DFT results

ScPd2AgGa2 in P-3m1, no. 164, neutral palladium antisite on the silver site, pure-element reservoirs, 36-atom supercell
functional: mBEEF
remark: doubtful: it includes the strain energy of another functional's geometry
defect formation energy: -1.18 eV

Ba4Cu3 in C2/m
functional: PET-OMat-S (machine-learned potential)
formation energy per atom: 0.03 eV per atom

NbCoAl (100) surface in Pnma, no. 62, film thickness 9.0 Å
functional: DFT-PBEsol
specific surface energy: 2.57 J m-2

Y2ZrZn3 (10-10) surface in P-3m1, no. 164, film thickness 16.8 Å
functional: hybrid DFT (HSE06)
workfunction: 3.10 eV

MoIr2Rh in Cmcm, no. 63
functional: DFT (r2SCAN)
near-Fermi-level density of states (DOS, window half-width ≈ 0.4 eV): 0.668 states/eV per atom

LaAg8Te6 (11-20) surface in R-3, no. 148, film thickness 7.6 Å
functional: DFT-PBEsol
specific surface energy: 0.39 J m-2

ordered Zr0.25Ti0.75Te2, iodine at the tellurium position (next to 3 Ti) in a sheet, 1/24 substitution
functional: DFT (r2SCAN)
a-axis lattice constant: 7.708 angstrom
out-of-plane distance between the outermost atoms: 3.481 angstrom
average of the 3 shortest interatomic distances from the doping site: 2.915 angstrom
change in the in-plane area per atom: 0.143 %

IrPd2Te6 in P-31m
functional: BEEF-vdW
near-Fermi-level density of states (DOS, window half-width ≈ 0.4 eV): 0.428 states/eV per atom